DFT results

formula  symmetry  functional  calculated largest energy gap near the Fermi level [eV]  calculated electronic gap between occupied and empty levels [eV]
LiH$_2$OCl  Pmma  DFT-LDA  4.984  4.984